DFT results

| Compound | Symmetry | Case | Functional | Remark | ¹¹B quadrupolar coupling constant CQ [MHz] | net unpaired spin inside the atomic Voronoi polyhedron [electrons] |
|---|---|---|---|---|---|---|
| h-boron nitride | P6_3/mmc | interstitial H, at the measured lattice, charge 0, spin 1/2, about C3v symmetry, nucleus: B with 3 N at 1.44 to 1.45 Å, 2.94 Å from the atom with the most spin, mean of 6 alike | r²SCAN on HSE06 geometries | this charge is never the stable one | 3.70 | 0.005 |